Ir(acac)3* → Ir(acac)2* + acac* step on iridium (111) bearing 3.1 adsorbed C2H5 per nm², 1.61 nm² cell, acac: acetylacetonate by optB88-vdW//rev-vdW-DF2 (remark: the same calculation in rev-vdW-DF2 missed its lab check on clean surfaces' barriers; the clean surface was searched harder than the layer; DFT didn't follow the whole path; the clean surface's value is doubtful) -> change in apparent activation energy relative to the clean surface, both measured from the gas phase 0.98 eV
reaction Ru(CH2CHCH2)2(cod)* → Ru(CH2CHCH2)(cod)* + CH2CHCH2* on Ru(0001) precovered with 7.5 O per nm², 1.59 nm² cell, cod: 1,5-cyclooctadiene by r²SCAN+rVV10//rev-vdW-DF2 (remark: the same calculation in rev-vdW-DF2 missed its lab check on clean surfaces' barriers; the saddle is mainly another motion than the bond's breaking; the clean surface's value is doubtful) -> change in apparent activation energy relative to the clean surface, both measured from the gas phase 0.94 eV
reaction MoCp(CO)2(NO)* → Mo(cyclo[CCHCHCHCH])(CO)2(NO)* + H* on Mo(110) precovered with 9.1 CO per nm², in-plane cell area 1.75 nm² by rev-vdW-DF2 (remark: this method missed its lab check on clean surfaces' barriers; the barrier may be too high, as the path starts above the reactants' lowest state; the layer rearranges into a higher form than its reference, and a lower one may exist) -> change in apparent activation energy relative to the clean surface, both measured from the gas phase 1.83 eV
reaction Rh(EtCp)(chd)* → Rh(chd)* + (EtCp)* on Rh(211) precovered with 1.1 (EtCp) per nm², 1.78 nm² cell, chd: 1,3-cyclohexadiene by r²SCAN+rVV10//rev-vdW-DF2 (remark: the same calculation in rev-vdW-DF2 missed its lab check on clean surfaces' barriers; DFT didn't follow the whole path; the slab's lower magnetic state isn't used; the clean surface's value is doubtful) -> change in apparent activation energy relative to the clean surface, both measured from the gas phase 0.33 eV